Crystal & Symmetry & Theory & Remark & Formation energy referenced to the Pmn21 phases of MgAg2SiSe4 and MgAg2SiS4 [meV/atom] \\
\hline
MgAg2SiSe2S2 & Pc & HSEsol & doubtful: it includes the strain energy of another functional's geometry & 4.445 \\